DFT results

| compound | space group | case | functional | remark | result |
|---|---|---|---|---|---|
| orthorhombic MgC4N6 | Pnnm, no. 58 | - | r2SCAN+rVV10 | - | volume 14.3 Å³/atom |
| NaGe2N3 | Cmc21 | - | DFT (r2SCAN) | - | binding energy of a hydrogen-like donor 52.6 meV; orbital radius of a hydrogen-like donor 15.0 Å; static permittivity that screens a point charge 9.1 |
| tetragonal GaPd5P(112) | P4/mmm, no. 123 | - | PET-MAD, on structures that it relaxed and DFT didn't | on (112), next to Pd | barrier to splitting gaseous CH4 by a learned potential, which relaxed the structures 0.71 eV; barrier to splitting adsorbed CH4 by a learned potential, which relaxed the structures 0.90 eV; transition-state energy for splitting CH4 by a learned potential, which relaxed the structures 0.71 eV; energy of CH4's fragments side by side by a learned potential, which relaxed the structures 0.34 eV |
| BiInSe | Pnma | - | r2SCAN+rVV10 | - | bulk modulus 29 GPa |
| monoclinic Ta3YN6 | P21/m, no. 11 | Ag_i center | the study of a defect (r2SCAN, against HSE06's band edges) | - | defect's formation energy in mid-gap, under the growth that favours it 5.04 eV; interstitial's formation energy in mid-gap, from its element 5.04 eV |
| tetragonal GaHf2Sb3 | P-4m2, no. 115 | - | DFT (r2SCAN) | - | shear modulus 67 GPa; Young's modulus 165 GPa |
| perovskite CrTmO3 | - | - | r2SCAN+U+rVV10, without spin-orbit coupling, averaged at 300 K, over all directions | - | mean hole mass 3.74 mₑ |
| CoNiSi2 | P21/m | - | DFT (r2SCAN) | - | net magnetic moment 0.00 μB/atom |